DFT results

crystal & symmetry & theory & calculated minimum direct band gap [eV] & calculated SOC-corrected band gap [eV] \\
\hline
Sr2Ca2SbAsO & I4mm & r2SCAN+rVV10 & 1.32 & 1.14 \\
tetragonal RbKNa$_2$Li$_{12}$Si$_4$O$_{16}$ & I4/m, no. 87 & HSE06 hybrid DFT & 6.75 & 6.68 \\